Simulation summary

According to CCSD(T)//ωB97X-D3(BJ), Mn(OH)⁻ formation by electron attachment to gas-phase MnO(OH) with loss of a neutral oxygen atom (remark: not checked against measurements) has a thermodynamic threshold (T = 0 K) of 3.09 eV.